{"compound": "silicon zirconium oxynitride glass (Si0.95Zr0.05O0.286N1.143)", "method": "DFT (r2SCAN)", "remark": "a learned potential made the glass", "static relative permittivity εr": 8.866}
{"compound": "As0.31Se0.31S0.27Si0.11 glass", "method": "r2SCAN+rVV10", "remark": "a learned potential made the glass; this method failed its lab check; its conductivities tend to be low", "Allen–Feldman κ at 100 K [W/m-K]": 0.127, "Allen–Feldman κ at 150 K [W/m-K]": 0.136, "Allen–Feldman κ at 200 K [W/m-K]": 0.140, "Allen–Feldman κ at 250 K [W/m-K]": 0.143, "Allen–Feldman κ at 400 K [W/m-K]": 0.146, "Allen–Feldman κ at 500 K [W/m-K]": 0.146}